## hexagonal SiC [P63mc], brittle cleavage on a (0001) plane containing an interstitial hydrogen layer, 4H polytype, H coverage 6.1 nm⁻² (1 per 2 primitive cells of the plane), neutral cell, cleaved between atomic planes 1.89 Å apart, Si-terminated on one side and C-terminated on the other
r2SCAN+rVV10 on r2SCAN geometries results
remark: not checked against measurements
rigid-block cohesive strength estimated at the separation of maximum traction in r2SCAN: 27.6 GPa
relative change in maximum cleavage stress with respect to the pristine crystal, estimated at the separation where the r²SCAN traction peaks: -52.5 %

## β-Si3N4 [P63/m], Nb_Si, charge -1, spin 1, about Cs symmetry, nucleus: Si with 4 N at 1.69 to 1.75 Å, 3.34 Å from the atom with the most spin, mean of 2 alike
PBEsol on HSE06 geometries results
Voronoi spin population of the atom: 0.011 electrons

## luzonite Ga3AlAs4 [P-43m], Ni on Ga's site, an ordered alloy
DD-RSH-CAM results
nearest-neighbour distance dNN of Ni (neighbour: As), charge 0: 2.46 Å
nickel displacement from the lattice site in the 0 charge state: 0.08 Å
nearest-neighbour distance dNN of Ni (neighbour: As), charge -1: 2.44 Å
nickel displacement from the lattice site in the -1 charge state: 0.12 Å

## substitutional C on an O site with added H near the amorphous SiO2/amorphous InGaZnO4 interface, depth in a-SiO2 = 1.2 Å, relative to interface 1
HSE06 hybrid DFT results
remark: one site in one model; this method missed its lab check
isotropic C-13 hyperfine coupling of the atom with the most spin at charge state 0: 49.8 MHz

## CH3CHI adsorbed on a (0001) ruthenium surface already carrying 2.5 acetylacetonate groups per square nanometer, 1.59 nm² cell, acac: acetylacetonate
rev-vdW-DF2 results
remark: this method missed its lab check on clean surfaces
E_f [CH4(g)/HI(g)/H2(g) reference]: 1.20 eV

## TiSi2 [Cmcm], Mn migration by the vacancy mechanism, on Ti's site, paired with a vacancy of Ti, axes a < c < b, rich limits set by the pure elements or spontaneous vacancies, ignoring other compounds
optB86b-vdW on r2SCAN geometries results
remark: the same calculation in r2SCAN missed its lab check; an upper bound; diffusion in real samples may be far faster
Ti-rich activation energy for diffusion via equilibrium vacancies: 7.01 eV
Si-rich activation energy for diffusion via equilibrium vacancies: 5.32 eV

## clean hexagonal La2O3(0001), surface O atom (bonded to 2 La, and to C of the adsorbate; 0.9 Å above the adsorbate-free surface's top heavy atom) beside intact adsorbed HCOOH, surface coverage 0.83 nm⁻²
r2SCAN on r2SCAN+rVV10 geometries results
remark: at best metastable, as a reacted form is lower; a bond of the surface opens; a little less sure, as it converged slowly
Bader atomic charge q(O) in the core-hole final state, hole charge counted: -0.76 e

## hexagonal TaSi2 [P6222]
r2SCAN meta-GGA results
remark: not checked against measurements
bulk Sharvin conductance per unit area in the [11-2-3] direction at 300 K: 0.375 ×10¹⁵ S/m²

## monoclinic HfO2 [P21/c], Zr_Hf–Ca_Hf center, charge -1, spin 1/2, about C1 symmetry, nucleus: Zr with 7 O at 1.95 to 2.30 Å, part of the defect, 3.83 Å from the atom with the most spin
r2SCAN on HSE06 geometries results
remark: this charge is never the stable one
Voronoi spin population of the atom: 0.000 electrons

## wurtzite GaN [P63mc], Ca on Ga's site next to Mg on Ga's site, charge -1, spin 1/2, about Cs symmetry, nucleus: Ga with 4 N at 1.90 to 1.97 Å, 3.43 Å from the atom with the most spin, mean of 2 alike
r2SCAN on HSE06 geometries results
remark: the isotropic part lacks core polarization; in a test radical the isotropic part was over 25% off the all-electron value
Fermi contact term for ⁶⁹Ga: -5.02 MHz
anisotropic part (A∥ − a_iso)/2 of the ⁶⁹Ga hyperfine interaction: 0.42 MHz

## Ga2O3 with an amorphous structure, O atom (bonded to 3 Ga; to 4 Ga without the defect; 3.97 Å from the defect) at interstitial H (charge +1; as a hydroxyl; nearest metals Ga at 2.4 Å, Ga at 2.5 Å, Ga at 2.7 Å, Ga at 3.0 Å and Ga at 3.5 Å)
r2SCAN meta-GGA results
remark: such values missed their lab check; a learned potential made the glass; includes a lasting rearrangement of the glass
C_Q (e²qQ/h) of ¹⁷O: 5.32 MHz
η (EFG): 0.34

## Cu(100) (clean surface), surface Cu atom (bonded to 8 Cu, and to N of the adsorbate; 0.3 Å above the adsorbate-free surface's top heavy atom) beside intact adsorbed HfCp(NMe2)3, surface coverage 0.99 nm⁻²
RPBE ΔSCF on r2SCAN+rVV10 geometries results
remark: its lab check passed, but had no case like this
Cu 2p3/2 core-level binding energy (CLBE, Fermi-level reference, aligned to one measured peak): 932.58 eV
Cu 2p3/2 relative binding energy (substrate line set to zero): -0.23 eV

## α-quartz SiO2 [P3221], v_Si–P_Si center, net spin moment: 1 μB for charge -2, 0 μB for charge -3, metastable defect configuration for charge -3
HSE06 hybrid DFT results
remark: one charge is never the lowest (negative U); an unsure charge correction; such energies were too low in their lab check
vertical emission energy for recombination of a conduction band electron with the defect in charge state -2: 0.35 eV
vertical absorption energy for exciting an electron from the defect at charge -3 to the conduction band: 3.80 eV
Eem for hole capture at q = -3 (vertical, if radiative): 4.02 eV
vertical valence-band-to-defect transition energy, initial charge -2: 7.48 eV

## Co at the Σ9 (114)[1-10] symmetric tilt boundary in face-centred cubic Ir, on Ir sites, solute coverage 0.8 atoms/nm²
r2SCAN meta-GGA results
remark: a lower structure may exist
shortest Co–Ir interatomic distance: 2.54 Å
Bader charge on the cobalt solute: 0.56 e
Δδn (normal expansion, relative to clean GB): -0.02 Å

## diamond cubic Si [Fd-3m], Te_Si–Se_Si center, charge +1, spin 1/2, about C3v symmetry, nucleus: Si with 4 Si at 2.35 to 2.36 Å, 3.68 Å from the atom with the most spin, mean of 6 alike
HSE06 hybrid DFT results
remark: probably depends on the cell's size; sensitive to the k-mesh
Voronoi spin population of the atom: 0.012 electrons
spin-up minus spin-down s occupation in the atom's PAW sphere: 0.002 electrons
local p-channel spin population (PAW-sphere projection): 0.001 electrons
Nd↑ − Nd↓ in the atom's PAW sphere: 0.001 electrons

## parallel bilayer of Bi2SeTe2 in AbCaB AbCaB stacking, anion positions in capital letters, lowest atomic plane first
rev-vdW-DF2 results
remark: not checked against measurements
VBM relative to the vacuum level above: -5.385 eV
CBM energy referenced to the top-surface vacuum level: -4.766 eV

## bare Ge(100)-p(2×2), buckled-dimer reconstruction, reaction SiCl4 → SiCl3* + Cl* (dissociative adsorption), cell cross-section 1.28 nm² parallel to the surface
r2SCAN+rVV10 results
remark: this method missed its lab check on barriers
activation barrier relative to the adsorbed state: 0.43 eV
apparent barrier referenced to separated reactants: 0.00 eV
reverse activation energy: 1.54 eV
Ea,overall (largest energy increase from any state to a later one): 0.43 eV

## the reaction MoO2I2* → MoOI2* + O* on Mo(110) precovered with 10.7 NH per nm², 1.12 nm² cell
harmonic transition-state theory on rev-vdW-DF2 results
remark: this method missed its lab check on clean surfaces' barriers; the layer rearranges into a higher form than its reference, and a lower one may exist; the saddle has no imaginary mode on a rigid slab; may be too fast, as any rise to the separated fragments isn't counted
log10 kf(200 °C) in s⁻¹: 8.6
log10 kf(300 °C) in s⁻¹: 9.2
log10 kf(400 °C) in s⁻¹: 9.7

## RuCl(CO)* → Ru(CO)* + Cl* on Al/Ru-terminated RuAl(110)
optB88-vdW//rev-vdW-DF2 results
remark: this method puts whole depositions too far uphill
reaction energy with each species adsorbed separately: 0.48 eV

## gaseous Ru(EtCp), name: (ethylcyclopentadienyl)ruthenium
G0W0@ωB97X-D3(BJ)//ωB97X-D3(BJ) results
remark: not checked against measurements
vertical ionization energy from occupied level 19 (counted from the HOMO, degenerate levels as one): 17.8 eV
vertical ionization energy from occupied level 20 (counted from the HOMO, degenerate levels as one): 20.1 eV
vertical ionization energy from occupied level 21 (counted from the HOMO, degenerate levels as one): 22.1 eV
vertical ionization energy from occupied level 22 (counted from the HOMO, degenerate levels as one): 24.4 eV
vertical ionization energy from occupied level 23 (counted from the HOMO, degenerate levels as one): 26.4 eV

## cubic ScAl [Pm-3m], vacancy-mediated migration of vanadium, substituting for Al, as a complex with a vacant Al site
r2SCAN meta-GGA results
remark: not checked against measurements; the whole cell distorts, so it may depend on the cell's size; an upper bound; activation energies built on it missed their lab check
migration barrier in all three dimensions: 2.91 eV
highest saddle-point energy for solute jumps, relative to the most stable solute–vacancy pair: 2.12 eV

## Si3N4 capped with SiO2, added O atom (bonded to 2 Si at 1.61 to 1.62 Å with an angle of 127°; 0.6 Å into the amorphous Si3N4 from the interface) at interstitial O (charge +1; spin moment 1 μB; 0.6 Å into the amorphous Si3N4 from the interface) in a stack
HSE06 hybrid DFT results
remark: one small model of the interface
ground-state IAO charge of O: -0.89 e

## AbBcBbA BcCaCcB → AbBcBbA CaAbAaC interlayer slide in parallel bilayer MoSi2N4, biaxial strain of -2%, stacking sequence read from the bottom up, capital letters denote anions
HSE06-D3(BJ) on r2SCAN+rVV10 geometries results
remark: not checked against measurements
change in the electrostatic potential jump, upper minus lower vacuum: -198.6 mV
reversible 2D polarisation P⊥ (half the absolute change in perpendicular dipole moment per unit area): 0.879 pC/m

## freestanding (111)-oriented Hf0.5Zr0.5O2 thin film 5 cation layers thick, cut from the ferroelectric orthorhombic Pca2_1 phase, [001] polar axis, layer-by-layer Hf/Zr ordering, biaxial strain ε = -1.5%, adsorbate-free
r2SCAN+rVV10 results
remark: not checked against measurements; includes the effect of the field from its faces' net charge; it may have no barrier to the lower form; only metastable
relative energy (vs. this slab's lowest-energy structure found): 8 meV per cation